Simulation summary

DFT-HSE06 run on zinc(II) oxide (ZnO) finished: calculated band gap = 2.51 eV; vs lab value: band gap 3.2 eV (wurtzite)
DFT-PBEsol run on trigonal SrNiTeO₆ [P312], +3.6% biaxial strain in the (0001) plane finished: calculated band gap = 0.98 eV
B1WC run on HfOTe [P4/nmm] finished: calculated band gap = 1.73 eV
PBEsol+DMFT run on KTiF2BrCl [I4/mmm] finished: calculated band gap = 1.24 eV
r²SCAN+SOC run on tetragonal HfTiIr₄Zn₂ [P4/mmm] finished: calculated band gap = 0.00 eV
GW (G0W0 from HSE06) run on trigonal CaCd₇O₈ [P3m1] finished: calculated band gap = 1.67 eV
DD-PBE0 run on BaAg2SnS2Se2 [C2], -2% biaxial strain in the (001) plane finished: calculated band gap = 1.11 eV
M06 run on tetragonal Rb₂Sr₂AsSb [P4mm], on the lattice of Rb2Ca2AsSb finished: calculated band gap = 2.49 eV
DSH run on ZnCdO4 [P21/c] (remark: doubtful: the step to a band edge, which was taken from another method's bands, may not hold here) finished: calculated band gap = 5.08 eV
DFT-PBEsol run on TiNb2Al9 [Fmmm], at 10 GPa finished: calculated band gap = 0.00 eV
DFT-HSE06 run on orthorhombic Ca₅Se₄Te [Immm] finished: calculated band gap = 2.62 eV
DD-r²SCANH run on monoclinic Ba₂O₈IBr₃ [C2] finished: calculated band gap = 4.32 eV
HSE06+D3 run on rhombohedral bromine (Br) [R3̄m] (remark: doubtful: two programs disagree under rVV10) finished: calculated band gap = 2.17 eV
DFT-HSE06 run on trigonal Ca₂MgS₃ [P3̄m1] finished: calculated band gap = 3.56 eV
HSE12 run on hexagonal close-packed lutetium, +3% biaxial strain in the (11-20) plane finished: calculated band gap = 0.00 eV; vs lab value: unstrained Lu (P63/mmc): band gap 0 eV (a metal, no gap)
DD-RSH-CAM run on Rb2H2Te [C2/c], +1.6% biaxial strain in the (100) plane, other dimensions held (remark: doubtful: the step to a band edge, which was taken from another method's bands, may not hold here) finished: calculated band gap = 4.87 eV